DFT results

With HSEsol, we obtain for InGa2AlSb2As2 [Cm, No. 8] (remark: doubtful: it includes the strain energy of another functional's geometry) an energy of mixing ΔE_mix (reference states: InGa2AlSb4 and InGa2AlAs4, both in space group Cm) of 22.72 meV atom⁻¹.

Calculations on InGa2AlSb3As [Cm, No. 8] with r2SCAN yield an energy of mixing ΔE_mix (reference states: InGa2AlSb4 and InGa2AlAs4, both in space group Cm) of 30.45 meV atom⁻¹.

With HSEsol, we obtain for InGa2AlSbAs3 [Cm, No. 8] (remark: doubtful: it includes the strain energy of another functional's geometry) an energy of mixing ΔE_mix (reference states: InGa2AlSb4 and InGa2AlAs4, both in space group Cm) of 4.792 meV atom⁻¹.